formula, space group, functional, calculated widest gap near the Fermi level [eV], calculated gap between filled and empty levels [eV]
WMo3S8, Pmm2, PBE0@PBE, 1.966, 1.966